DFT results

* monoclinic hafnium dioxide, complex formed by Y incorporated on the Hf sublattice and N incorporated on the O sublattice, charge +3, spin 1/2, on the O site with 3 Hf at a mean 2.08 Å, about C1 symmetry, nucleus: O with 4 Hf at 2.12 to 2.26 Å, 2.53 Å from the atom with the most spin: PBEsol on HSE06 geometries isotropic ¹⁷O hyperfine coupling a -9.14 MHz, axial ¹⁷O hyperfine coupling b (A∥ = a + 2b) -3.65 MHz, quadrupole coupling eQVzz/h of ¹⁷O -0.92 MHz, net spin on the atom (in its Voronoi cell) 0.022 electrons
* HfZrO<sub>4</sub> (HZO) (No. 7), complex formed by an O-site vacancy and La incorporated on the Hf sublattice, polar orthorhombic phase, Hf and Zr in alternate (001) planes, charge +2, spin 1/2, on the O site with 2 Hf and 1 Zr at a mean 2.11 Å, about C1 symmetry, nucleus: O with 1 Hf at 2.01 Å, 1 Zr at 2.15 Å and 1 La at 2.46 Å, 2.33 Å from the atom with the most spin: DD-PBE0 on HSE06 geometries (remark: the defect's images may have set the spin's place) isotropic ¹⁷O hyperfine coupling a -37.4 MHz, axial ¹⁷O hyperfine coupling b (A∥ = a + 2b) -50.8 MHz, quadrupole coupling eQVzz/h of ¹⁷O -5.04 MHz, net spin on the atom (in its Voronoi cell) 0.312 electrons
* alpha-quartz silicon dioxide, complex formed by a K interstitial defect and C incorporated on the O sublattice, charge 0, spin 1/2, about C1 symmetry, nucleus: O with 2 Si at 1.61 Å, 2.74 Å from the atom with the most spin: PBEsol on HSE06 geometries isotropic ¹⁷O hyperfine coupling a -5.87 MHz, axial ¹⁷O hyperfine coupling b (A∥ = a + 2b) -1.87 MHz, quadrupole coupling eQVzz/h of ¹⁷O -4.92 MHz, net spin on the atom (in its Voronoi cell) 0.011 electrons
* monoclinic zirconium oxide, Sc incorporated on the Zr sublattice, charge 0, spin 1/2, about C1 symmetry, nucleus: O with 2 Zr at 2.02 to 2.05 Å and 1 Sc at 2.15 Å, 2.74 Å from the atom with the most spin: DD-PBE0 on HSE06 geometries (remark: a lower, rearranged state exists) isotropic ¹⁷O hyperfine coupling a -3.87 MHz, axial ¹⁷O hyperfine coupling b (A∥ = a + 2b) -5.77 MHz, quadrupole coupling eQVzz/h of ¹⁷O 0.81 MHz, net spin on the atom (in its Voronoi cell) 0.032 electrons
* α-aluminium oxide (No. 167), Tc incorporated on the Al sublattice, charge -1, spin 1/2, about C3 symmetry, nucleus: O with 3 Al at 1.79 to 1.92 Å and 1 Tc at 2.07 Å, 2.07 Å from the atom with the most spin, mean of 3 alike: PBEsol on HSE06 geometries isotropic ¹⁷O hyperfine coupling a -1.41 MHz, axial ¹⁷O hyperfine coupling b (A∥ = a + 2b) -3.74 MHz, quadrupole coupling eQVzz/h of ¹⁷O 2.07 MHz, net spin on the atom (in its Voronoi cell) 0.029 electrons
* rutile titania (No. 136), Os incorporated on the Ti sublattice, charge -1, spin 1/2, about C2h symmetry, nucleus: O with 3 Ti at 1.95 to 1.96 Å, 4.09 Å from the atom with the most spin, mean of 4 alike: DD-PBE0 on HSE06 geometries isotropic ¹⁷O hyperfine coupling a -0.17 MHz, axial ¹⁷O hyperfine coupling b (A∥ = a + 2b) -0.40 MHz, quadrupole coupling eQVzz/h of ¹⁷O 1.46 MHz, net spin on the atom (in its Voronoi cell) 0.002 electrons
* periclase (magnesia), complex formed by a Mg-site vacancy and F incorporated on the O sublattice, charge +1, spin 1, about Cs symmetry, nucleus: O with 5 Mg at 2.04 to 2.08 Å, 3.04 Å from the atom with the most spin, mean of 2 alike: PBEsol on HSE06 geometries (remark: HSE06, which gave the structure, may spread the hole too far) isotropic ¹⁷O hyperfine coupling a -3.62 MHz, axial ¹⁷O hyperfine coupling b (A∥ = a + 2b) -9.24 MHz, quadrupole coupling eQVzz/h of ¹⁷O -1.49 MHz, net spin on the atom (in its Voronoi cell) 0.148 electrons